First-principles data

Formula	Symmetry	Case	Theory	Result	observed
Co4Pt5Ni	P4/mmm	-	LAK	electronic density of states near the Fermi level (within about 0.4 eV) 0.784 states/eV per atom; degree of spin polarisation around EF -65.61 %; highest spin magnetic moment among all atomic sites 2.245 μB	-
RhAsTe	P213	-	PBEsol	calculated min. direct gap 0.856 eV	-
Y3NbO7	C2221	-	PBEsol	calculated band gap 2.9 eV	-
ZrSnSe4	P2/c	-	vdW-DF2	electronic density of states near the Fermi level (within about 0.4 eV) 0.359 states/eV per atom	-
zinc-blende CdS	F-43m	Ti substituting for Cd, 1 in 16	HSE06	calculated maximum bandgap in the neighbourhood of the Fermi energy 1.787 eV; calculated energy separation between the highest filled and lowest empty states 0.471 eV	undoped CdS (zincblende, F-43m): band gap = 2.4 eV (300 K, direct)
RhPd3Te6	R3, No. 146	Fe-for-Pd substitution (site 2 of 3), 1 out of 12	r²SCAN	degree of spin polarisation around EF -4.81 %; net spin magnetisation per cell 2.323 μB; highest spin magnetic moment among all atomic sites 2.399 μB	-
A15 Ti3Pt	-	Re-for-Ti substitution, 1 out of 24	LDA	electronic density of states near the Fermi level (within about 0.4 eV) 1.151 states/eV per atom	-
Sr2AuCu	P21/m, No. 11	(010) slab, 8.9-Å-thick slab	HSEsol+SOC	WF 2.8 eV	-